tetragonal Ca2Rh (I4/mcm); PBEsol; resistivity–mean free path product in the basal plane: 16.91 10⁻¹⁶ Ω m²; bulk resistivity × MFP, c direction: 12.44 10⁻¹⁶ Ω m²; Poisson's ratio (Voigt–Reuss–Hill average): 0.299; isotropic aggregate VP: 4.371 km s⁻¹; polycrystalline transverse sound velocity: 2.342 km s⁻¹; Debye temperature ΘD from the average sound velocity: 267.3 K